orthorhombic NbSbTi2 [Ama2, No. 40] | GGA-PBEsol (remark: doubtful) | electrical resistivity at 300 K 125.3 μΩ·cm